With HSE06 ΔSCF on r2SCAN+rVV10 geometries, we obtain for a surface Hf atom (bonded to 6 O; 2.3 Å below the adsorbate-free surface's top heavy atom) beside intact adsorbed Hf(NEtMe)4 on hydroxylated (-111) surface of monoclinic HfO₂ (2.3 terminal OH/nm², 2.3 bridging OH/nm², 2.3 H₂O/nm²) (coverage = 0.76/nm2) (remark: its lab check passed, but had no case like this; its calibration, in a metal, may not carry over; at best metastable, as a reacted form is lower; a bond of the surface opens; less sure for a transition metal in a compound) an EB(Hf 4f7/2) (adsorbate-free surface E_vac = 0, calibrated to one experimental line) of 20.89 eV.